Computed values

hexagonal perovskite barium nickelate, chlorine atom occupying an oxygen lattice site (Cl_O); r2SCAN with HSE06 band edges (remark: further charges may be stable); (+/0) defect level above the top of the valence band 1.97 eV; donor ionization energy (+/0) 1.28 eV
Zn3BeSe4(110) (I-42m, tetragonal), Se termination above 2 Zn, from the bulk band edges; HSE06; ionization potential (IP) 6.28 eV
cadmium tetraphosphide (P2_1/c, monoclinic), carbon atom occupying a phosphorus lattice site (C_P), site 4e at 0.4 0.6 0.1; r2SCAN with HSE06 band edges; acceptor ionization energy (0/−) 0.10 eV; (0/−) defect level below the bottom of the conduction band 0.93 eV
Zn2AlO2N(010) (Cmc2_1, orthorhombic), AlN termination above Zn2O2; r²SCAN; surface relaxation Δz of the outer Al atoms (relative to the slab center, outward positive) -0.31 Å; surface relaxation Δz of the outer N atoms (relative to the slab center, outward positive) 0.09 Å
2H-molybdenum disulphide (P6_3/mmc, hexagonal), chromium at an interstitial site (Cr_i); r2SCAN+rVV10 with HSE06 band edges (remark: further charges may be stable); unpaired electron count at charge +2 4; unpaired electron count at charge +1 5
chalcopyrite CaGeN2(110), N termination above CaGe, from the bulk band edges; r²SCAN; ionization potential (IP) 4.53 eV
Sr3ZnPtO6(11-20) (R-3c, rhombohedral), 2 Sr termination above 2 O, from the bulk band edges; r²SCAN; ionization potential (IP) 3.12 eV
BiScO4 (Cmmm, orthorhombic), oxygen vacancy (V_O), site 4g at 0.31 0 0, in equilibrium with the phases into which the crystal would decompose; r2SCAN with HSE06 band edges (remark: further charges may be stable); formation energy (charge +2, Fermi level at VBM) -0.70 eV; formation energy (charge +1, Fermi level at VBM) 0.50 eV; formation energy (charge 0, Fermi level at VBM) 1.82 eV